Computed values

formula, space group, method, result
GeS4, I-4c2, r2SCAN+rVV10, mean atomic volume 25 Å^3/atom
indium iridium oxide (In6IrO12), R-3, r²SCAN, formation energy per atom -1.6 eV/atom
CoGeNi4Te2, R3m, r²SCAN, formation energy per atom 0.0 eV/atom
Sm5Th3Sb8, R-3m, r2SCAN+rVV10, crystal density 7.98 g/cc; energy relative to competing phases 0 meV/atom; total DOS at the Fermi energy 0.39 per eV per atom